| Formula | Symmetry | Case | Theory | Minimum He-Si distance [Å] | Distance from He to the nearest ideal Si lattice site [Å] | Jump length λ of the helium atom [Å] |
|---|---|---|---|---|---|---|
| WSi2 | I4/mmm | He migration by the interstitial mechanism, at the highest saddle for diffusion within the (001) plane, He next to 2 Si | r²SCAN | 1.62 | 1.18 | 1.20 |